Calculated properties

We ran r2SCAN on Ag substituting for Cu at the Σ5 (210)[001] symmetric tilt grain boundary in fcc Cu (one Ag atom per 0.14 nm² of boundary, pulled along its normal at 0 K with the lateral lattice held, 30-site bicrystal 3.6 Å across at its narrowest with boundaries 12 Å apart, strain counted from the clean bicrystal's length) (remark: not fully relaxed) and found that its radius of the largest cavity at a strain of 21%, from its centre to the nearest nucleus is 2.8 Å and its largest in-plane relative displacement of adjacent atoms at 21% strain is 1.2 Å.

When Te_Si–Te_Si in diamond cubic silicon (Fd-3m) (energetically preferred configuration in each charge state) is calculated with HSE06, the formation energy relative to the unstrained crystal at -1.5% hydrostatic volume strain, charge +1, Fermi energy at the valence band edge is 224 meV, the formation energy relative to the unstrained crystal at +1.5% hydrostatic volume strain, charge +1, Fermi energy at the valence band edge is -221 meV, the strain-induced change in formation energy of the defect in charge state +1 with the Fermi level at the valence band maximum, most favourable orientation, (001) biaxial strain of -2% is 402 meV, the strain-induced change in formation energy of the defect in charge state +1 with the Fermi level at the valence band maximum, most favourable orientation, (001) biaxial strain of +2% is -282 meV, the E_form(ε = -1%) − E_form(ε = 0), uniaxial σ ∥ [110], q = +1, EF = EV, lowest-energy orientation is 135 meV and the E_form(ε = +1%) − E_form(ε = 0), uniaxial σ ∥ [110], q = +1, EF = EV, lowest-energy orientation is -71 meV.

We ran BEEF-vdW on rev-vdW-DF2 geometries on an ordered monolayer of the thiol C7H8S (R-SH → RS* + ½ H2, R = benzyl) on bare Ag(111) surface (3.47 molecules/nm², 1 per cell) (remark: this kind of calculation missed its lab check; without the metal adatoms that real thiolates bind; such changes were mostly too negative) and found that its work function change upon coating is -0.69 eV.

When the reaction [Hf(C6H6O7)(H2O)5]²⁺ ⇌ [Hf(C6H5O7)(H2O)5]⁺ + H⁺ in aqueous solution (ligand, in any protonation state: citrate) is calculated with r2SCAN-D4/SMD//B3LYP-D4 with 12 explicit outer waters (remark: the same calculation in ωB97M-V/SMD missed its lab check; the method's mean absolute error on like measurements is 2.6 log units), the dissociation constant (pKa, 25 °C) is -0.6.

We ran ωB97X-D3(BJ) on the gas-phase insertion SiH2I2 + SiF2 → SiH2ISiF2I and found that its Hirshfeld charge on the less positive Si at the reaction site in the product is 0.20 e and its Hirshfeld charge on the more positive Si at the reaction site in the product is 0.35 e.

We ran r2SCAN+rVV10//rev-vdW-DF2 on the SiH3–H bond-breaking step SiH4* → SiH3* + H* on Si-terminated t-MoSi2(112) with 9.7 CO nm⁻² preadsorbed (surface cell area 1.24 nm²) (remark: the same calculation in rev-vdW-DF2 missed its lab check on clean surfaces' barriers; the layer has a lower arrangement that the search missed; the surface itself rearranges; may include a further rebuilding of the surface; the top lies below the separated reactants or products) and found that its ETS relative to the gas-phase reactant is 0.67 eV.

We ran PW6B95-D3(BJ)//ωB97X-D3(BJ) on the entrance-channel complex of the gas-phase ScBr3 + GeH4 → ScHBr2 + GeH3Br exchange reaction (S = 0) (remark: not checked against measurements) and found that its enthalpy relative to the separated reactants at 298 K is -43.6 kJ mol⁻¹.

We ran r2SCAN on an O atom (bonded to 1 In, 1 Ga and 1 Zn; 2.99 Å from the defect) at an O vacancy holding two H (charge 0; as two H on metals; the missing O was bonded to 1 Ga and 3 Zn; nearest metals Ga at 1.6 Å, Zn at 2.1 Å, Zn at 2.2 Å, Zn at 2.7 Å and Zn at 3.4 Å) in amorphous oxide with a metal composition of In:Ga:Zn = 1:3:6 (remark: not checked against measurements; a learned potential made the glass; with the core hole its sign may differ) and found that its initial-state O 1s binding energy relative to the average for oxygen in the defect-free film is -0.36 eV and its O 1s binding energy shift in the initial-state approximation, relative to the same atom without the defect is -0.31 eV.

We ran HSE06-D3(BJ)//r2SCAN+rVV10 on the reaction Ga* + 3 F* + 2 Sn(acac)2(g) → Ga vacancy + GaF(acac)2(g) + 2 SnF(acac)(g) at a top Ga atom (originally bonded to 6 F) on sixfold-coordinated site on GaF3(01-12) (2.01 nm² surface cell) (remark: r2SCAN+rVV10 missed its lab check on which materials etch) and found that its total reaction energy per atom removed is 2.59 eV.

We ran r2SCAN+rVV10 on the band of the O-H stretch of weakly hydrogen-bonded OH bonded to Si (one mode per cell) at the reacting site before the step O-Ru(EtCp)* + N2H4 → O-Ru(NHNH2)* + EtCpH (earlier: Ru(EtCp)(dmpd) binds at O-H and loses dmpd as Hdmpd; dmpd = 2,4-dimethylpentadienyl) on SiO2(101) (α-cristobalite, 4.9 single silanols/nm²) (cell area 1.6 nm²) (remark: not checked against measurements) and found that its integrated IR absorption intensity per cell, polarised along the surface normal is 10 km/mol.

When gaseous PbF4 (name: lead tetrafluoride) is calculated with binary-encounter-Bethe (BEB) theory on G0W0 levels//ωB97X-D3(BJ) (remark: not checked against measurements; too low, as an outer core shell is left out), the electron-impact total ionization cross section (TICS) at 20 eV is 1.14 Å², the electron-impact total ionization cross section (TICS) at 30 eV is 3.58 Å², the electron-impact total ionization cross section (TICS) at 50 eV is 6.18 Å², the electron-impact total ionization cross section (TICS) at 70 eV is 7.28 Å², the electron-impact total ionization cross section (TICS) at 100 eV is 7.76 Å² and the electron-impact total ionization cross section (TICS) at 200 eV is 7.07 Å².

When polar o-Hf0.5Zr0.5O2 with 12.5% of the cations replaced by Sc and 3.12% of the O sites left vacant as compensation ((111) film under +2% biaxial strain, one quasirandom Hf14Zr14Sc4O62 supercell, lowest of the unconstrained polarization-reversal paths found, 32 f.u. reversed) is calculated with r2SCAN+rVV10 (remark: the polar phase is strongly distorted), the VTS per cation is 33.75 Å^3 and the theoretical VBM–CBM gap (at the transition state) is 4.26 eV.

We ran PBEsol ΔSCF on r2SCAN+rVV10 geometries on a surface Al atom (bonded to 3 N, and to S of the adsorbate; 1.7 Å below the adsorbate-free surface's top heavy atom) beside intact adsorbed H2S on AlN(0001) with 3/4 ML of F (1 ML = one per top-layer Al atom) (adsorbed at a surface density of 1.00 × 10¹⁴ per cm²) (remark: its lab check passed, but had no case like this; the slab has an unscreened polarization field; the slab's own field lowers the top's lines by roughly 0.55 eV against the substrate's; its calibration, in a metal, may not carry over; a bond of the surface opens) and found that its Al 2p3/2 core-level binding energy (CLBE, from the surface's pre-adsorption vacuum level, aligned to one measured peak) is 80.02 eV.

When an O atom (bonded to 1 H at 1.04 Å and 2 Si at 1.74 to 1.79 Å; bonded to the added H; 0.4 Å into the amorphous SiO2 from the interface) at interstitial H (charge +1; 1.3 Å into the amorphous SiO2 from the interface) in a stack of SiO2 on a 4H-SiC(1-100) substrate is calculated with PBEsol ΔSCF on HSE06 geometries (remark: atoms' shifts narrowly missed their lab check; one small model of the interface), the O 1s XPS peak shift toward higher binding energy from the average position inside the amorphous SiO2 before the defect is introduced is 2.00 eV, the O 1s initial-state shift with respect to the average binding energy in the interior of the amorphous SiO2 without the defect is 2.60 eV and the total minus initial-state O 1s BE shift, both measured from the mean line inside the amorphous SiO2 with the defect absent is -0.60 eV.

We ran r2SCAN+rVV10 on a free-standing (-111) film of 6 cation layers cut from monoclinic (P21/c) Hf0.5Zr0.5O2 (Hf and Zr in alternate planes, bare, doped with 1 Ca for Hf and 1 O vacancy per 44 Å² cell, dopants in the outermost cation layer) (remark: not checked against measurements) and found that its average effective coordination number (ECN) of calcium atoms is 4.9, its mean distance from Ca to its bonded neighbours is 2.305 Å, its average Bader charge of Ca is 1.61 e, its shortest Ca–V_O distance is 2.07 Å and its mean change in the vectors of bonds distant from the dopant sites is 0.01 Å.

We ran r2SCAN+rVV10 on rescaled r2SCAN geometries on P trapped at a vacancy of N in ZrN (Fm-3m) (P next to 6 Zr, including the vacancy's formation, P taken from P2 gas, removed N referred to the pure element) (remark: not checked against measurements) and found that its energy of solution ΔE_sol (ZPE not included) is 2.35 eV and its ΔE_sol (with r2SCAN ZPE correction) is 2.41 eV.

We ran r2SCAN on B1-phase AlN with Sb occupying 8.33% of cation sites (unstressed, disorder represented by a single Al44Sb4N48 quasirandom cell) (remark: the same calculation in r2SCAN+rVV10 missed its lab check) and found that its energy difference from the wurtzite phase, E − E_wurtzite is 484.1 meV per formula unit.

When the entrance-channel complex of the gas-phase TaH2(CH3)Cl2 + BH3 → TaH3Cl2 + BH2CH3 exchange reaction (S = 0) is calculated with ωB97X-D3(BJ), the bond order (Mayer) of the additional H···B bonding interaction between the reactants is 0.62 and the q_Hirshfeld (first reactant fragment) is 0.11 e.

When a free-standing (-111) film of 6 cation layers cut from monoclinic (P21/c) Hf0.5Zr0.5O2 (Hf and Zr in alternate planes, with 2 H2O taken up on each face, doped with 1 Ge for Hf per 44 Å² cell, dopants in the second cation layer at the face with the higher vacuum level before doping) is calculated with r2SCAN+rVV10 (remark: this method missed its lab check), the E_seg of Ge from mid-film, negative = favorable is -0.138 eV per Ge.

When the reaction N-H* + AlMe2Cl → N-AlMe2* + HCl (first ligand exchange) on (0001) face of β-Si3N4 bearing 6.0 NH2 and 6.0 NH per 100 Å² (1.50 nm² supercell) is calculated with HSE06-D3(BJ)//r2SCAN+rVV10, the theoretical thin-slab Eg including surface states prior to reaction is 4.14 eV, the slab HOMO energy vs. vacuum before reaction is -4.86 eV, the lowest unoccupied energy level of the starting slab with respect to vacuum is -0.72 eV, the theoretical post-reaction bandgap of the thin slab with surface states included and any volatile product desorbed is 4.42 eV, the post-reaction HOMO level of the slab relative to E_vac (any gaseous by-product removed) is -5.44 eV and the position of the reacted slab's lowest empty electronic state relative to E_vac after release of any product gas is -1.02 eV.

When an α-In2Se3-type monolayer of Al2SSe2 (Se-Al-S-Al-Se from the bottom) (relaxed from a polar start, fourfold metal below and sixfold above) is calculated with PBEsol with spin-orbit coupling (remark: not checked against measurements), the absolute Γ-point VBM position (referenced to the vacuum above) is -6.312 eV and the E_CBM(M) − E_vac (top side) is -4.891 eV.

We ran r2SCAN on a Ga atom (with a share of the trapped electrons; neighbours O at 1.88, 1.89 and 1.90 Å; nearest metal In at 2.73 Å; 1.61 Å from the defect) at an O vacancy (charge 0; the missing O was bonded to 2 In and 1 Ga; nearest metals Ga at 1.6 Å, In at 1.8 Å, In at 2.5 Å, In at 3.3 Å and In at 3.5 Å) in amorphous oxide with a metal composition of In:Ga:Zn = 4:1:1 (remark: a learned potential made the glass) and found that its change in atomic-sphere s occupancy Δns (same atom, with the defect minus without) is 0.08.

When the O atom (of those within 4 Å) whose 1s level changes most at interstitial H (charge -1) in amorphous oxide with a metal composition of In:Ga:Zn = 1:1:2 is calculated with LAK ΔSCF on r2SCAN geometries (remark: not checked against measurements; a learned potential made the glass; some sites include a lasting rearrangement of the glass; most sites probably have a lower form), the site-to-site variation (1σ) in the O 1s core-level shift across 33 sites is 0.38 eV.

We ran TASK on r2SCAN geometries on Si3Ge (P-4m2) with Ga on 0.521% of the Si sites (1.9×10²⁰ cm⁻³) (ordered alloy, periodic array of neutral dopants, site beside 2 Si and 2 Ge, at the undoped r2SCAN lattice, site symmetry mm2, no spin-orbit coupling) (remark: not checked against measurements; another form is close in energy, and other methods may prefer it) and found that its rms hole–defect scattering matrix element of the dopant multiplied by supercell volume Ω, for q = 0.40 Å⁻¹ at 0.08 eV from the valence band maximum is 250 eV Å³.

When Ir migration by the interstitial mechanism in NiSi (Pnma) (axes b < a < c) is calculated with optB86b-vdW on r2SCAN geometries (remark: not checked against measurements), the migration energy along [010] is 3.04 eV, the upper bound on Em for in-plane migration in (001) is 3.36 eV, the upper limit on the migration energy for diffusion in all three dimensions is 3.38 eV, the solution energy at the highest saddle point, relative to bulk Ir is 3.35 eV, the energy of the true interstitial relative to the lowest-energy configuration, in which it occupies a host site is 1.96 eV and the activation energy for migration as a true interstitial, with no stop on a host atom's site is 1.58 eV.

We ran r2SCAN on In-Y codoped zincblende AlN with 4.17% and 4.17% of the cations replaced, respectively (unstressed, disorder represented by a single Al44In2Y2N48 quasirandom cell) (remark: the same calculation in HSE06 missed its lab check) and found that its theoretical VBM–CBM gap (counting any defect levels) is 3.65 eV.

We ran ωB97X-D3(BJ) on the gas-phase ligand exchange Ti(N(CH3)2)2Cl2 + SiH3N(CH3)2 → Ti(N(CH3)2)3Cl + SiH3Cl and found that its interatomic distance R(Ti-N) of the newly created bond in the first product is 1.86 Å, its Mayer bond order of the new Ti-N bond in the first product is 1.06, its q_Hirshfeld(Ti) in product 1 is 0.45 e, its new Si–Cl bond length in the second product is 2.05 Å, its Mayer bond order of the second product's new silicon–chlorine bond is 1.13 and its net charge on Si in the second product from Hirshfeld population analysis is 0.34 e.

We ran binary-encounter-Bethe (BEB) theory on G0W0 levels//ωB97X-D3(BJ) on gaseous InH3(NHMe2) (name: (dimethylamine)trihydridoindium) (remark: not checked against measurements) and found that its electron-impact ionisation rate coefficient for Maxwellian electrons at kT = 2 eV is 4.6e-16 m³/s, its electron-impact ionisation rate coefficient for Maxwellian electrons at kT = 3 eV is 3.5e-15 m³/s, its electron-impact ionisation rate coefficient for Maxwellian electrons at kT = 5 eV is 2.1e-14 m³/s and its electron-impact ionisation rate coefficient for Maxwellian electrons at kT = 10 eV is 1e-13 m³/s.

When an O atom (bonded to 2 Ga and 2 Zn at 1.85 to 2.17 Å) in amorphous In-Ga-Zn oxide (In:Ga:Zn = 1:2:1) (defect-free, quenched sample 8) is calculated with r2SCAN with semicore states (remark: such values missed their lab check; a learned potential made the glass), the ¹⁷O quadrupolar coupling constant C_Q is -2.04 MHz.

When oxygen vacancy near the a-La2O3/a-HfO2 interface (0.5 Å into the a-HfO2 from interface 1) is calculated with HSE06 (remark: one site in one model; the glass itself may hold the carrier; this method missed its lab check), the (0/-1) charge transition level above the VBM of amorphous La2O3 is 4.29 eV and the (-1/-2) charge transition level above the VBM of amorphous La2O3 is 4.41 eV.

We ran r2SCAN + Landauer transport on fluorite CoSi2 Σ9 (221)[1-10] symmetric tilt grain boundary with Co replacing Si (solute coverage 0.79 atoms/nm²) (remark: this method missed its lab check on pure metals' clean boundaries; a lower, rearranged form isn't counted; what a magnetic solute adds depends strongly on the functional; the functionals differ on the solute's moment; may not be converged) and found that its spin-up resistance-area product is 4.97 fΩ m² and its spin-down resistance-area product is 6.19 fΩ m².

When the reaction SiCl4(g) + H* → SiCl3* + HCl(g) (exchange with a surface group; the two bonds swap partners) at a surface Sn atom next to Ge on hydrogen-passivated germanium (001) surface with 2×1 periodicity (2.56 nm² surface cell) is calculated with r2SCAN+rVV10, the change in the reaction energy on including ZPE, for separated reactants going to separated products is -0.02 eV.